DFT results

C3MoSiV (No. 156) | BLYP | DOS within ~0.2 eV of EF 0.491 states/eV per atom
ordered Mg0.25Cd0.75Se (No. 12) | r²SCAN | ΔEf -0.8 eV per atom